DFT results

When a Ge-for-Si substitution adjacent to a Ge-for-Si substitution in beta-Si3N4 in P6_3/m, No. 176 (charge -1, spin 1/2, about C1 symmetry, nucleus: Si with 4 N at 1.66 to 1.74 Å, 3.07 Å from the atom with the most spin) is calculated with PBEsol on HSE06 geometries (remark: this charge is never the stable one), the spin-up minus spin-down electron count in the atom's Voronoi cell is 0.033 electrons.
We ran r2SCAN on HSE06 geometries on Y on C's site in C in Fd-3m (charge 0, spin 1/2, about Cs symmetry, nucleus: C with 4 C at 1.51 to 1.56 Å, 2.19 Å from the atom with the most spin, mean of 2 alike) and found that its spin-up minus spin-down electron count in the atom's Voronoi cell is 0.025 electrons.
When a W-for-Hf substitution adjacent to a Mg-for-Hf substitution in ordered Hf0.5Zr0.5O2 in Pc, No. 7 (polar orthorhombic phase, Hf and Zr in alternate (001) planes, charge -1, spin 1/2, about C1 symmetry, nucleus: Hf with 7 O at 2.03 to 2.26 Å, 3.81 Å from the atom with the most spin) is calculated with HSE, the spin-up minus spin-down electron count in the atom's Voronoi cell is 0.003 electrons and the Nd↑ − Nd↓ in the atom's PAW sphere is 0.002 electrons.
We ran PBEsol on HSE06 geometries on a Sr-for-Hf substitution adjacent to a Si-for-Hf substitution in m-HfO2 (charge -1, spin 1/2, about C1 symmetry, nucleus: Sr with 7 O at 2.27 to 2.61 Å, part of the defect, 4.41 Å from the atom with the most spin) (remark: this charge is never the stable one) and found that its spin-up minus spin-down electron count in the atom's Voronoi cell is 0.006 electrons.
When a Zn-for-Sn substitution adjacent to a Zn-for-Sn substitution in cassiterite (SnO2) (charge -3, spin 1/2, about Cs symmetry, nucleus: Sn with 6 O at 2.05 to 2.07 Å, 4.81 Å from the atom with the most spin, mean of 2 alike) is calculated with r2SCAN on HSE06 geometries, the spin-up minus spin-down electron count in the atom's Voronoi cell is 0.000 electrons.
We ran r2SCAN on HSE06 geometries on Bi on a lattice site in Si (charge 0, spin 1/2, about Td symmetry, nucleus: Si with 4 Si at 2.36 Å, 6.67 Å from the atom with the most spin, mean of 4 alike) (remark: the cell is far too small for this state) and found that its spin-up minus spin-down electron count in the atom's Voronoi cell is 0.004 electrons.
When a Hf-for-Al substitution in θ-Al2O3 in C2/m, No. 12 (charge 0, spin 1/2, on the Al site with 6 O at a mean 1.93 Å, about Cs symmetry, nucleus: Al with 4 O at 1.76 to 1.79 Å, 3.0 Å from the atom with the most spin, mean of 2 alike) is calculated with HSE, the spin-up minus spin-down electron count in the atom's Voronoi cell is 0.087 electrons, the atomic s spin population ρs (PAW sphere) is 0.002 electrons, the p-projected spin magnetization within the atom's PAW sphere is 0.009 electrons and the Nd↑ − Nd↓ in the atom's PAW sphere is 0.010 electrons.
When Al on Zr's site next to interstitial H in monoclinic ZrO2 in P21/c (charge -1, spin 1/2, about C1 symmetry, nucleus: Zr with 7 O at 2.08 to 2.25 Å, 3.31 Å from the atom with the most spin) is calculated with PBEsol on HSE06 geometries (remark: this charge is never the stable one), the spin-up minus spin-down electron count in the atom's Voronoi cell is 0.116 electrons.